DFT results

Q: What does r²SCAN+D3(BJ) give for Ti₂Sn₃S₅Se₅ in Cm (under biaxial strain of +3% in the (001) plane)?
A: The strain energy E_s is 17.39 meV per atom and the average in-plane stress (tensile positive) is 3.897 GPa.

Q: What does r2SCAN meta-GGA give for Pb₆CdS₇ in I4/mmm (under biaxial strain of +1% in the (001) plane)?
A: The strain energy E_s is 1.981 meV per atom and the average in-plane stress (tensile positive) is 1.282 GPa.

Task: estimate the r2SCAN meta-GGA result for In₅P₃Sb₂ in Imm2 (under biaxial strain of +1.5% in the (001) plane).
Answer: strain energy E_s 3.037 meV per atom and average in-plane stress (tensile positive) 1.109 GPa

Task: estimate the PET-OMat-S (machine-learned potential) result for RbPrS₂ in R3̄m (under biaxial strain of +1.5% in the (0001) plane, other dimensions fixed).
Answer: strain energy E_s 4.106 meV per atom and average in-plane stress (tensile positive) 1.406 GPa